Computed values

amorphous Al2O3 film surface with an areal OH density of 7.2/nm², reaction [CH3S]* + Mo(CO)6 → [CH3S]Mo(CO)5* + CO at a full inhibitor layer of methanethiol (bound by MeSH + OH* → CH3S* + H2O; 4.5 per nm²), less one molecule per cell,, 1.11 nm² cell / optB88-vdW//r²SCAN+rVV10 (remark: not checked against measurements; an unconfirmed saddle; one patch of a glass that a learned potential made; the slab has a lower form) / ΔE‡ relative to the separated reactants 0.22 eV / reaction barrier from the adsorbed state 1.06 eV
amorphous HfO2 with 6.7 OH per nm², reaction [C5H13O2Si]* + Ru(tmm)(CO)3 → [C5H13O2Si]Ru(tmm)(CO)2* + CO (Ru(tmm)(CO)3 = tricarbonyl(trimethylenemethane)ruthenium) at a full inhibitor layer of trimethoxy(propyl)silane (bound by Si(nPr)(OMe)3 + H* → SiC5H13O2* + CH4O; 2.5 per nm²), 1.19 nm² cell / r²SCAN+rVV10 (remark: not checked against measurements; one patch of a glass that a learned potential made) / ΔE‡ relative to the separated reactants 1.32 eV / reaction barrier from the adsorbed state 1.86 eV / energy change of reaction from isolated reactants to adsorbed products 1.18 eV / overall reaction energy, separated reactants to separated products 1.20 eV
amorphous SiO2 film surface with an areal OH density of 4.1/nm², reaction O-H* + Hf(NMe2)4 → O-Hf(NMe2)3* + HNMe2 (Hf(NMe2)4 = tetrakis(dimethylamido)hafnium) at a full inhibitor layer of benzotriazole (bound by benzotriazole + OH* → C6H4N3* + H2O; 2.1 per nm²), 1.45 nm² cell / ωB97M-V//r²SCAN+rVV10 (remark: not checked against measurements; one patch of a glass that a learned potential made; the slab has a lower form) / ΔE‡ relative to the separated reactants -0.65 eV / reaction barrier from the adsorbed state 0.36 eV / energy change of reaction from isolated reactants to adsorbed products -2.32 eV / overall reaction energy, separated reactants to separated products -1.60 eV
clean (100) surface of TiN, reaction Mo(MeCp)(CO)2(NO) → O* + C8H7MoNO2* (Mo(MeCp)(CO)2(NO) = dicarbonyl(methylcyclopentadienyl)(nitrosyl)molybdenum) at a full inhibitor layer of acetylacetone (enol) (bound by Hacac → C5H7O2* + ½ H2; 3.4 per nm²), less one molecule per cell,, 1.78 nm² cell / r²SCAN+rVV10 (remark: not checked against measurements; the top may be a constrained point on the way into the layer) / ΔE‡ relative to the separated reactants -0.12 eV / shift of the transition-state energy by the inhibitor, inhibited less uninhibited surface, each at its best site 2.39 eV
non-crystalline Si3N4 with 4.3 surface NH2 and 4.3 surface NH per square nanometer, reaction [C2H2N3]* + Ru(EtCp)2 → EtCp* + [C2H2N3]Ru(EtCp) (Ru(EtCp)2 = bis(ethylcyclopentadienyl)ruthenium) at a full inhibitor layer of 1,2,4-triazole (bound by triazole + NH2* → C2H2N3* + NH3; 3.4 per nm²), less one molecule per cell,, 1.16 nm² cell / r²SCAN+rVV10 (remark: not checked against measurements; from a constrained structure, not a true saddle; its edge-sharing tetrahedra may be unusually reactive; one patch of a glass that a learned potential made; the slab has a lower form) / ΔE‡ relative to the separated reactants 4.58 eV / reaction barrier from the adsorbed state 5.70 eV
bare W(110), reaction HfCl4 → HfCl3* + Cl* at a full inhibitor layer of acetic acid (bound by AcOH → C2H3O2* + ½ H2; 7.4 per nm²), 1.48 nm² cell / optB88-vdW//r²SCAN+rVV10 (remark: not checked against measurements; from a constrained structure, not a true saddle; the inhibitors move aside, over an unknown barrier; the top may be a constrained point on the way into the layer) / ΔE‡ relative to the separated reactants 0.80 eV / reaction barrier from the adsorbed state 1.80 eV / shift of the transition-state energy by the inhibitor, inhibited less uninhibited surface, each at its best site 3.25 eV
amorphous SiC:H dielectric whose H atomic fraction is 42% (represented by Si40C44H60), reaction Si-C + H2 → Si-H + H-C of one molecule with one Si-C bond, at one 1.88 Å bond picked as typical, with the attacked Si bonded to 1 H and 3 C, and the leaving C to 2 H and 2 Si at angles of 108°, 111° and 112° to the bond / r²SCAN+rVV10 (remark: barely checked against measurements; the glass is a bond-switching model; other bonds change too; probably about 0.2 eV too low, to judge by coupled cluster on molecules) / transition-state energy relative to the gas-phase molecule and pristine glass 2.76 eV / energy barrier relative to the most stable pre-reaction complex at the bond 2.56 eV
clean ruthenium (0001) surface, reaction [C2H3O2]* + Ru(EtCp)(NC4H4) → EtCp* + [C2H3O2]Ru(NC4H4)* (Ru(EtCp)(NC4H4) = (ethylcyclopentadienyl)(pyrrolyl)ruthenium) at a full inhibitor layer of acetic acid (bound by AcOH → C2H3O2* + ½ H2; 7.6 per nm²), less one molecule per cell,, 1.57 nm² cell / optB88-vdW//r²SCAN+rVV10 (remark: not checked against measurements; from a constrained structure, not a true saddle) / ΔE‡ relative to the separated reactants 4.26 eV / reaction barrier from the adsorbed state 5.04 eV
clean molybdenum (110) surface, reaction [C4H9S]* + MoCp2H2 → H* + [C4H9S]MoH(C5H5)2 (MoCp2H2 = bis(cyclopentadienyl)dihydridomolybdenum) at a full inhibitor layer of butanethiol (bound by BuSH → C4H9S* + ½ H2; 5.9 per nm²), 1.54 nm² cell / r²SCAN+rVV10 (remark: not checked against measurements; a higher saddle may lie on the way; other bonds change too; the top may be a constrained point on the way into the layer) / ΔE‡ relative to the separated reactants 4.87 eV
hydroxylated monoclinic ZrO2(-111), with 4.5 bridging OH per nm², reaction Zr(NMe2)4 → Zr(NMe2)3* + NMe2* (Zr(NMe2)4 = tetrakis(dimethylamido)zirconium) at a full inhibitor layer of (dimethylamino)trimethylsilane (bound by SiMe3(NMe2) + H* → SiC3H9* + C2H7N; 3.0 per nm²), less one molecule per cell,, 1.33 nm² cell / HSE06-D3(BJ)//r²SCAN+rVV10 (remark: not checked against measurements; from a constrained structure, not a true saddle; other bonds change too) / ΔE‡ relative to the separated reactants -0.52 eV / reaction barrier from the adsorbed state 0.82 eV / shift of the transition-state energy by the inhibitor, inhibited less uninhibited surface, each at its best site 1.43 eV
amorphous TiO2 film surface with an areal OH density of 4.1/nm², reaction O-H* + Ru(EtCp)2 → O-Ru(EtCp)* + EtCpH (Ru(EtCp)2 = bis(ethylcyclopentadienyl)ruthenium) at a full inhibitor layer of aniline (bound by aniline + OH* → C6H6N* + H2O; 2.7 per nm²), less one molecule per cell,, 1.46 nm² cell / HSE06-D3(BJ)//r²SCAN+rVV10 (remark: not checked against measurements; an unconfirmed saddle; one patch of a glass that a learned potential made) / ΔE‡ relative to the separated reactants 1.09 eV / reaction barrier from the adsorbed state 2.37 eV / shift of the transition-state energy by the inhibitor, inhibited less uninhibited surface, each at its best site 0.75 eV
bare Cu(111), reaction [C6H8]H* + RuO4 → [C6H8]ORuO2(OH)* at a full inhibitor layer of 1-hexyne (bound by BuCCH → C6H9* + ½ H2; 6.1 per nm²), 1.48 nm² cell / optB88-vdW//r²SCAN+rVV10 (remark: not checked against measurements; an unconfirmed saddle) / ΔE‡ relative to the separated reactants 0.27 eV
hydrogenated amorphous silicon nitride (SiN:H) with 20% H (modelled as Si44N62H26), reaction Si-N + H2 → Si-H + H-N of one molecule with one Si-N bond, at one 1.71 Å bond picked as typical, with the attacked Si bonded to 4 N, and the leaving N to 3 Si at angles of 117° and 126° to the bond / r²SCAN on r²SCAN+rVV10 geometries (remark: barely checked against measurements; the glass is a bond-switching model; probably about 0.2 eV too low, to judge by coupled cluster on molecules; the attacked bond doesn't fully break) / transition-state energy relative to the gas-phase molecule and pristine glass 2.73 eV / energy barrier relative to the most stable pre-reaction complex at the bond 2.53 eV
organosilicate glass (SiCOH) with two methyl groups to three Si (modelled as Si27C18O45H54), reaction Si-CH3 + HF → Si-F + CH4 of one molecule with one Si-CH3 bond, lowest found in a search over such bonds / r²SCAN+rVV10 (remark: barely checked against measurements; the glass is a bond-switching model; probably about 0.2 eV too low, to judge by coupled cluster on molecules) / transition-state energy relative to the gas-phase molecule and pristine glass 1.24 eV
wurtzite CoO(0001) with 5.7 bridging OH per nm² (a model of cobalt's native oxide), reaction Ru(EtCp)2 → C14H17Ru* + H* (by C-H scission, and then H2O leaves to the gas; Ru(EtCp)2 = bis(ethylcyclopentadienyl)ruthenium) at a full inhibitor layer of acetic acid (bound by AcOH + OH* → C2H3O2* + H2O; 5.7 per nm²), less one molecule per cell,, 1.40 nm² cell / rev-vdW-DF2//r²SCAN+rVV10 (remark: not checked against measurements; this method nearly closes the oxide's gap) / ΔE‡ relative to the separated reactants 0.98 eV / reaction barrier from the adsorbed state 1.63 eV / shift of the transition-state energy by the inhibitor, inhibited less uninhibited surface, each at its best site 0.77 eV / energy change of reaction from isolated reactants to adsorbed products 0.86 eV / overall reaction energy, separated reactants to separated products 1.96 eV